DFT results

With HSE, we obtain for ordered ZrSiSe0.5S0.5 in P4mm, #99 (remark: doubtful: it includes the strain energy of another functional's geometry) an energy relative to the composition-weighted average of ZrSiS and ZrSiSe in their P4/nmm forms of 10.10 meV per atom.